Simulation summary

1. RbVBr₆ [C2/m, no. 12]: r²SCAN theoretical smallest direct gap 0.528 eV
2. CaPd₂Sn [P4/mmm, no. 123]: LDA density of states N(E) averaged over approximately EF ± 0.2 eV 0.343 states/eV per atom, ⟨vF⟩ 6.820 10⁵ m/s